Computed values

With PBEsol+D3, we obtain for Zn3Sn2SiO9 (space group C2) (remark: doubtful: it includes the strain energy of another functional's geometry) a formation energy referenced to the Amm2 phases of ZnSiO3 and ZnSnO3 of -3.814 meV per atom.